DFT results

r2SCAN run on cubic intermetallic HfV26(211) slab (Im-3m, #229) finished: E_vac − E_F = 4.0 eV
r2SCAN+rVV10 run on BaSn2Bi (R-3m), (01-12) surface finished: E_vac − E_F = 2.9 eV
PBEsol run on orthorhombic CaNiSi2 (calcium nickel silicide) (Cmcm, #63), (100) face, without spin polarization finished: E_vac − E_F = 3.7 eV
r2SCAN run on orthorhombic Sc2CuAs (scandium copper arsenide) (Cmcm, #63), (101) face finished: E_vac − E_F = 3.8 eV
r2SCAN run on β-MoGe2 (I4/mmm), (001) surface finished: E_vac − E_F = 4.5 eV
r2SCAN run on cubic Laves phase lanthanum dialuminide(331) slab finished: E_vac − E_F = 3.1 eV
r2SCAN run on cubic intermetallic Mg16Al13(110) slab (I-43m, #217) finished: E_vac − E_F = 3.8 eV
PBEsol run on TiTa3Si2 (Cmmm), (113) surface finished: E_vac − E_F = 4.4 eV